Calculated properties

With DFT-PBEsol, we obtain for TiVO4 in Pc ((010) plane strained biaxially by -1.5%) (remark: doubtful: the average over energy may be far from the value at the Fermi level itself, and can even change the other way) a spin polarisation near the Fermi level of 79.68 %.

Calculations on a sheet of Ge2WCrTe6 (+4.8% biaxial strain in its plane) with DFT-PBEsol yield a spin polarisation near the Fermi level of 12.26 %, a largest spin moment on one atom of 2.958 μB and a mean in-plane stress, positive in tension of 2.333 N/m.

With DFT-PBEsol, we obtain for CoLaScO4 in I4mm (remark: doubtful) a spin polarisation near the Fermi level of 29.32 %.

With DFT-r2SCAN, we obtain for YCoS3 in Pm-3m (remark: doubtful) a spin polarisation near the Fermi level of -57.54 % and a largest spin moment on one atom of 1.245 μB.

Calculations on Ru4SiPd in P-6m2 with DFT-PBE yield a spin polarisation near the Fermi level of 5.30 % and a largest spin moment on one atom of 0.748 μB.

With DFT-PBEsol, we obtain for Cu2CdSnO4 in P-3m1 a spin polarisation near the Fermi level of -35.12 % and a largest spin moment on one atom of 0.176 μB.

Calculations on MoReTe4 in P-6m2 (at 3 GPa) with optB86b-vdW yield a spin polarisation near the Fermi level of 17.65 % and a largest spin moment on one atom of 0.416 μB.

With DFT-PBE, we obtain for Co2CuAg in P3m1 (remark: doubtful) a spin polarisation near the Fermi level of -48.62 %.

With DFT-PBEsol, we obtain for β-Cu2P2O7 (12 GPa) (remark: doubtful) a spin polarisation near the Fermi level of -54.54 %.

With DFT-PBE, we obtain for Ba2LaIrO6 in Fm-3m a spin polarisation near the Fermi level of -94.00 % and a largest spin moment on one atom of 0.868 μB.

With DFT-PBEsol, we obtain for TiNbCu4 in F-43m a spin polarisation near the Fermi level of 7.42 %.

Calculations on NiPd in R-3m with DFT-r2SCAN (remark: doubtful) yield a spin polarisation near the Fermi level of -46.33 %.

Calculations on SrNdV2O5 in P4/mmm with r2SCAN+rVV10 yield a spin polarisation near the Fermi level of 83.06 % and a largest spin moment on one atom of 2.809 μB.

With DFT-PBEsol, we obtain for Pb2Ir2O5 in P4/mmm a spin polarisation near the Fermi level of -19.16 % and a largest spin moment on one atom of 0.510 μB.

With DFT-PBEsol, we obtain for K3NaCuCl6 in R-3m (remark: doubtful: the average over energy may be far from the value at the Fermi level itself, and can even change the other way) a spin polarisation near the Fermi level of -56.91 %.

With DFT-PBEsol, we obtain for cubic perovskite SrRuO3 a spin polarisation near the Fermi level of 9.15 % and an energy relative to the I4/mcm structure of 24.68 meV/atom.

Calculations on LaAgV2O6 in P4/mmm with DFT-PBE (remark: doubtful) yield a spin polarisation near the Fermi level of 59.35 %.

With DFT (LDA), we obtain for L21 TiCo2Sn (4.5 GPa) (remark: doubtful: the average over energy may be far from the value at the Fermi level itself, and can even change the other way) a spin polarisation near the Fermi level of -6.54 %.

Calculations on La2VCrO6 in P4/mmm with DFT-PBE (remark: doubtful) yield a spin polarisation near the Fermi level of 53.45 %.

With DFT-PBEsol, we obtain for MnFePd6 in Fm-3m (+3% biaxial strain in the (001) plane) (remark: doubtful) a spin polarisation near the Fermi level of -25.58 %.

With DFT-PBEsol, we obtain for Bi2RuAlO6 in P4/mmm a spin polarisation near the Fermi level of -4.20 % and a largest spin moment on one atom of 0.543 μB.

With DFT-PBEsol, we obtain for Li3Ni3AgO8 in R-3m (+3% biaxial strain in the (0001) plane, other dimensions held) a spin polarisation near the Fermi level of 44.24 %, a largest spin moment on one atom of 0.578 μB, an energy relative to the unstrained cell of 15.24 meV/atom and a mean in-plane stress, positive in tension of 8.629 GPa.

With DFT-PBEsol, we obtain for Nd2O2Se in P-3m1 ((0001) plane strained biaxially by -2%) a spin polarisation near the Fermi level of 100 % and a largest spin moment on one atom of 3.010 μB.

With PBE+D3(BJ), we obtain for Hf3V2Te10 in P-3m1 a spin polarisation near the Fermi level of 44.82 % and a largest spin moment on one atom of 1.341 μB.